Calculated properties

Mg-Zr-Zn compound MgZrZn$_{2}$ [P4/mmm] by DFT-r2SCAN => states at the Fermi level per eV per atom of its element (Zr 4d) 1.26, states at the Fermi level per eV per atom of its element (Zn 3d) 0.012
Cu$_{4}$Te$_{5}$Se [Pmmn] by DFT-r2SCAN => nearest neighbours (Cu–Se) 2.37 Å, nearest neighbours (Cu–Te) 2.56 Å
Sr-Ag-Zn-Sn compound Sr$_{2}$Ag$_{3}$ZnSn$_{4}$ [P-4m2] by DFT-r2SCAN => states at Fermi level with spin-orbit coupling 0.34 per eV per atom
cesium lutetium zinc sulfide (CsLuZnS$_{3}$) [Cmcm] by r2SCAN+rVV10 shifted to the HSE06 gap => refractive index at long wavelengths 2.17, electronic permittivity 4.73, refractive index at 589 nm 2.26, birefringence at long wavelengths 0.096, birefringence at 589 nm 0.114, Abbe number 20
Zr-Co-Au compound Zr$_{4}$CoAu [P4/mcc] by DFT-r2SCAN => states at the Fermi level 0.97 per eV per atom
thallium thorium chloride (Tl$_{3}$ThCl$_{7}$) [Cm] by r2SCAN+SOC => valence spin splitting 0.00 meV, valence spin splitting coefficient α 0.09 eV Å, conduction spin splitting 160 meV, conduction spin splitting coefficient α 0.51 eV Å
rubidium thallium plutonium fluoride (RbTl$_{2}$PuF$_{6}$) [P2$_{1}$/c] by DFT-r2SCAN => electron mass (at 14° from the normal to the ab plane) 0.84 m_e, electron mass (along b) 1.7 m_e, electron mass (at 14° from a) 1.8 m_e
K$_{3}$TeCl [P2$_{1}$/m] by r2SCAN+rVV10 => distance to the next valence band 0.00 eV
yttrium silver selenide (Y$_{5}$AgSe$_{8}$) [F-43m] by r2SCAN+rVV10 => elastic constant (C11) 68.7 GPa, elastic constant (C12) 52.0 GPa, elastic constant (C44) 19.6 GPa
thallium scandium plutonium telluride (Tl$_{3}$ScPu$_{2}$Te$_{6}$) [C2/m] by r2SCAN+rVV10 => net magnetic moment 0.0 μB per atom
Zr-Nb-Ni compound ZrNbNi$_{6}$ [P-6m2] by DFT-r2SCAN => electrons per atom (filled shells, Zr 4d) 3.3, band centre from the Fermi level (filled shells, Zr 4d) -3.30 eV, electrons per atom (filled shells, Nb 4d) 4.4, band centre from the Fermi level (filled shells, Nb 4d) -3.35 eV, electrons per atom (filled shells, Ni 3d) 8.8, band centre from the Fermi level (filled shells, Ni 3d) -2.32 eV
YRhGe3 [P2/m] by DFT-r2SCAN => plasma frequency 3.98 eV, rms Fermi velocity 5.29 ×10⁵ m/s, resistivity times mean free path 17.8 ×10⁻¹⁶ Ω m², lowest plasma frequency 2.89 eV, highest plasma frequency 4.52 eV, resistivity times mean free path along best axis 15.1 ×10⁻¹⁶ Ω m²
Mg-Zn-Ga compound MgZn$_{3}$Ga [P2$_{1}$/m] by DFT-r2SCAN => electrons per atom (filled shells, Zn 3d) 10, band centre from the Fermi level (filled shells, Zn 3d) -8.00 eV, electrons per atom (filled shells, Ga 4s) 1.6, band centre from the Fermi level (filled shells, Ga 4s) -6.92 eV, electrons per atom (filled shells, Ga 4p) 3.4, band centre from the Fermi level (filled shells, Ga 4p) -3.62 eV
Sr2CoReO6 [No. 14] by r2SCAN+U => field gradient Vzz (Sr) -3.23 ×10²¹ V/m², field gradient's asymmetry (Sr) 0.81, quadrupole coupling size (Sr) 23.8 MHz, highest NQR line (Sr) 3.75 MHz, field gradient Vzz (Co) 9.73 ×10²¹ V/m², field gradient's asymmetry (Co) 0.56
YScCo2Al [No. 44] by DFT-r2SCAN => electrons per atom (filled shells, Al 3p) 2.5, band centre from the Fermi level (filled shells, Al 3p) -2.61 eV
LaZn2AlGe [P4/nmm] by DFT-r2SCAN => interband ε2 (3 eV) 20, interband ε2 (5 eV) 9.3
titanium vanadium hydride (TiVH$_{4}$) [P4/mmm] by DFT-r2SCAN => magnetisation 0.50 T, spin polarisation at Fermi level 4 %
gallium sulfide (GaS) [R3m] by r2SCAN+rVV10 => distance to the next valence band 1.45 eV
Sn$_{2}$La$_{6}$AsTe$_{3}$ [C2/m] by r2SCAN+rVV10 => volume 34 Å³ per atom
sodium strontium lead bromide (Na$_{2}$SrPbBr$_{6}$) [R3] by r2SCAN+SOC => valence spin splitting 71 meV, conduction spin splitting 85 meV, conduction spin splitting coefficient α 0.32 eV Å
Bi$_{3}$La$_{8}$SbTe$_{4}$ [R-3m] by r2SCAN+rVV10 => reflectance (450 nm) 34 %, reflectance (550 nm) 31 %, reflectance (633 nm) 30 %, reflectance (650 nm) 29 %
potassium lithium scandium bromide (KLiScBr$_{5}$) [C2/c] by r2SCAN+rVV10 => formation energy -1.9 eV per atom
BiAg$_{2}$AsS$_{4}$ [Imma] by DFT-r2SCAN => quadrupole coupling size (As) 1.20 MHz, highest NQR line (As) 0.630 MHz
Ce-Ru-Pb compound Ce$_{2}$Ru$_{2}$Pb [Cmmm] by DFT-r2SCAN => nearest neighbours (Ce–Ru) 2.71 Å, nearest neighbours (Ru–Pb) 2.80 Å
Rh-Pd-Ga compound RhPdGa$_{2}$ [C2/m] by DFT-r2SCAN => volume 14 Å³ per atom
C2H6KN4O4P [Fdd2] by r2SCAN+rVV10 => mean Bader basin volume (K) 20.2 Å³, mean Bader basin volume (C) 4.1 Å³, mean Bader basin volume (P) 3.2 Å³, mean Bader basin volume (O) 16.9 Å³, mean Bader basin volume (N) 15.3 Å³, mean Bader basin volume (H) 2.5 Å³
BaAlIrO6 [P312] by DFT-r2SCAN => energy above hull 80 meV/atom, cohesive energy 5.26 eV/atom, density 5.85 g/cm³, formation energy with spin-orbit coupling -1.956 eV/atom
Au-In-Ga compound Au$_{2}$In$_{3}$Ga [P-4m2] by DFT-r2SCAN => electrons per atom (filled shells, Au 5d) 9.5, band centre from the Fermi level (filled shells, Au 5d) -5.40 eV, electrons per atom (filled shells, In 5s) 1.2, band centre from the Fermi level (filled shells, In 5s) -5.64 eV, electrons per atom (filled shells, In 5p) 2.0, band centre from the Fermi level (filled shells, In 5p) -3.74 eV
BaMgCu2 [R-3m] by DFT-r2SCAN => colour CIELAB (L*) 83, colour CIELAB (a*) -1, colour CIELAB (b*) 18, colour CIELAB (C*) 18
Gd$_{3}$SbO$_{7}$ [Cmcm] by DFT-r2SCAN => field gradient Vzz (Sb) 13.4 ×10²¹ V/m², field gradient's asymmetry (Sb) 0.32, quadrupole coupling size (Sb) 175 MHz, highest NQR line (Sb) 51.6 MHz
LaKGeSe$_{4}$ [P2$_{1}$] by r2SCAN+rVV10 => distance to the next valence band 0.22 eV
thallium lanthanum copper sulfide (TlLa$_{2}$CuS$_{4}$) [Cmcm] by r2SCAN+rVV10 => field gradient Vzz (Tl) 5.17 ×10²¹ V/m², field gradient's asymmetry (Tl) 0.16, field gradient Vzz (La) 1.50 ×10²¹ V/m², field gradient's asymmetry (La) 0.06, quadrupole coupling size (La) 7.45 MHz, highest NQR line (La) 1.60 MHz